Calculated properties

Crystal & Case & Theory & Remark & Result \\
\hline
bare tungsten(110) & reaction WCl5 → WCl4* + Cl* at a full inhibitor layer of aniline (bound by aniline → C6H6N* + ½ H2; 2.0 per nm²), 1.48 nm² cell & rev-vdW-DF2//r²SCAN+rVV10 & not checked against measurements; from a constrained structure, not a true saddle; the inhibitors move aside, over an unknown barrier & transition-state energy (relative to the separated reactants) -3.56 eV; activation barrier (from the adsorbed state) 0.57 eV \\
SiOCH model surface of methylated a-SiO2 (2.8 Si-CH3/nm², 1.4 OH/nm²) & reaction [C4H11O3Si]* + Ru(tmm)(CO)3 → [C4H11O3Si]Ru(tmm)(CO)2* + CO (Ru(tmm)(CO)3 = tricarbonyl(trimethylenemethane)ruthenium) at a full inhibitor layer of butyltrihydroxysilane (bound by Si(nBu)(OH)3 → SiC4H11O3* + H*; 2.8 per nm²), less one molecule per cell,, 1.45 nm² cell & HSE06-D3(BJ)//r²SCAN+rVV10 & not checked against measurements; an unconfirmed saddle; one patch of a glass that a learned potential made; the slab may have a lower form & transition-state energy (relative to the separated reactants) 1.25 eV; activation barrier (from the adsorbed state) 2.06 eV \\
bare C54-TiSi2(001) & reaction MoO2Cl2 → MoO2Cl* + Cl* at a full inhibitor layer of butanal (bound by butanal → C4H7O* + H*; 3.8 per nm²), less one molecule per cell,, 1.57 nm² cell & r²SCAN+rVV10 & not checked against measurements; an unconfirmed saddle; the inhibitors move aside, over an unknown barrier; the slab has a lower form & transition-state energy (relative to the separated reactants) -2.42 eV; activation barrier (from the adsorbed state) 0.95 eV \\
amorphous Si3N4 with 4.3 NH2 and 4.3 NH per nm² & reaction [C11H19O2]* + HfCl4 → Cl* + [C11H19O2]HfCl3 at a full inhibitor layer of 2,2,6,6-tetramethyl-3,5-heptanedione (enol) (bound by Hthd + NH2* → C11H19O2* + NH3; 1.7 per nm²), less one molecule per cell,, 1.16 nm² cell & ωB97M-V//r²SCAN+rVV10 & not checked against measurements; its edge-sharing tetrahedra may be unusually reactive; one patch of a glass that a learned potential made; the reference layer relaxed to a lower form; the slab has a lower form & transition-state energy (relative to the separated reactants) 0.45 eV; activation barrier (from the adsorbed state) 2.71 eV; reaction energy (from the separated reactants to the adsorbed products) -1.68 eV; reaction energy (from the separated reactants to the separated products) -0.41 eV \\
bare molybdenum(110) & reaction TaCl5 → TaCl4* + Cl* at a full inhibitor layer of butanethiol (bound by BuSH → C4H9S* + ½ H2; 5.9 per nm²), less one molecule per cell,, 1.54 nm² cell & optB88-vdW//r²SCAN+rVV10 & not checked against measurements; the top may be a constrained point on the way into the layer & transition-state energy (relative to the separated reactants) -0.22 eV \\
bare copper(111) & reaction RuO4 → RuO3* + O* at a full inhibitor layer of aniline (bound by aniline → C6H6N* + ½ H2; 5.4 per nm²), less one molecule per cell,, 1.48 nm² cell & optB88-vdW//r²SCAN+rVV10 & not checked against measurements; from a constrained structure, not a true saddle; the top may be a constrained point on the way into the layer & transition-state energy (relative to the separated reactants) 0.39 eV; shift of the transition-state energy by the inhibitor (inhibited less uninhibited surface, each at its best site) 2.29 eV \\
amorphous HfO2 with 6.7 OH/nm² & reaction Ti(NMe2)4 → Ti(NMe2)3* + NMe2* (Ti(NMe2)4 = tetrakis(dimethylamido)titanium), 1.19 nm² cell & optB88-vdW//r²SCAN+rVV10 & r2SCAN+rVV10 missed its lab check on barriers; a lower path may exist; one patch of a glass that a learned potential made & transition-state energy (relative to the separated reactants) -0.66 eV \\
TiN (100), bare & reaction Mo(NtBu)2(NMe2)2 → Mo(NtBu)2(NMe2)* + NMe2* (Mo(NtBu)2(NMe2)2 = bis(tert-butylimido)bis(dimethylamido)molybdenum) at a full inhibitor layer of butanethiol (bound by BuSH → C4H9S* + ½ H2; 5.6 per nm²), less one molecule per cell,, 1.78 nm² cell & rev-vdW-DF2//r²SCAN+rVV10 & not checked against measurements; a surface atom is drawn up, over an unknown barrier; from a constrained structure, not a true saddle; its electronic state is in doubt; the reference layer relaxed to a lower form & transition-state energy (relative to the separated reactants) 5.34 eV; activation barrier (from the adsorbed state) 5.97 eV; shift of the transition-state energy by the inhibitor (inhibited less uninhibited surface, each at its best site) 7.52 eV \\
bare ruthenium(0001) & reaction RuO4 → RuO3* + O* at a full inhibitor layer of trimethoxy(propyl)silane (bound by Si(nPr)(OMe)3 → SiC6H15O3* + ½ H2; 1.9 per nm²), 1.57 nm² cell & rev-vdW-DF2//r²SCAN+rVV10 & not checked against measurements; a structure isn't fully relaxed; from a constrained structure, not a true saddle; its electronic state is in doubt & transition-state energy (relative to the separated reactants) -4.08 eV; shift of the transition-state energy by the inhibitor (inhibited less uninhibited surface, each at its best site) 0.46 eV \\
H-terminated Si(100)-(2×1), one H per surface dimer atom & reaction [C4H9O3P]H* + MoCl5 → [C4H9O3P]MoCl4* + HCl at a full inhibitor layer of butylphosphonic acid (bound by BuPO3H2 + H* → PC4H10O3* + H2; 5.1 per nm²), less one molecule per cell,, 1.18 nm² cell & optB88-vdW//r²SCAN+rVV10 & not checked against measurements; from a constrained structure, not a true saddle; the true top may be higher & transition-state energy (relative to the separated reactants) -0.07 eV; activation barrier (from the adsorbed state) 0.81 eV \\
wurtzite CoO(0001) with 5.7 bridging OH per nm² (a model of cobalt's native oxide) & reaction [C4H9S]* + HfCl4 → Cl* + [C4H9S]HfCl3 at a full inhibitor layer of butanethiol (bound by BuSH + OH* → C4H9S* + H2O; 5.7 per nm²), less one molecule per cell,, 1.40 nm² cell & HSE06-D3(BJ)//r²SCAN+rVV10 & not checked against measurements; from a constrained structure, not a true saddle; the constraint may raise the top; the products lie above the transition state & transition-state energy (relative to the separated reactants) 0.18 eV \\
amorphous Al2O3 network & reaction Al-O + CH3OH → Al-OCH3 + H-O of one molecule with one Al-O bond, at one 1.91 Å bond picked as typical, with the attacked Al bonded to 5 O, and the leaving O to 4 Al at angles of 91°, 92° and 156° to the bond & r²SCAN+rVV10 & barely checked against measurements; a learned potential made the glass; other bonds change too; probably about 0.2 eV too low, to judge by coupled cluster on molecules; the search is unsure in glasses with a metal; the attacked bond doesn't fully break; includes a lasting rearrangement of the glass & transition-state energy (relative to the free gas and the empty glass) 4.21 eV \\
amorphous Ta2O5 with 4.7 OH/nm² & reaction O-H* + MoOF4 → O-MoF4(OH)*, 1.27 nm² cell & optB88-vdW//r²SCAN+rVV10 & r2SCAN+rVV10 missed its lab check on barriers; a lower path may exist; a proton moves first, over the path's highest saddle; one patch of a glass that a learned potential made; other bonds change too; the slab has a lower form & transition-state energy (relative to the separated reactants, after a proton's move) -1.35 eV \\
hydrogenated amorphous SiCN with 39 atomic percent hydrogen (simulated as Si36N22C28H54) & reaction Si-CH3 + H2 → Si-H + CH4 of one molecule with one Si-CH3 bond, at one 1.87 Å bond picked for a low transition state, with the attacked Si bonded to 2 N and 2 C, and the leaving C to 3 H and 1 Si at angles of 109°, 110° and 114° to the bond & rev-vdW-DF2 on r²SCAN+rVV10 geometries & barely checked against measurements; the glass is a bond-switching model; other bonds change too; probably about 0.2 eV too low, to judge by coupled cluster on molecules & transition-state energy (relative to the free gas and the empty glass) 2.50 eV; activation barrier (from the molecule's lowest state beside the bond) 2.60 eV \\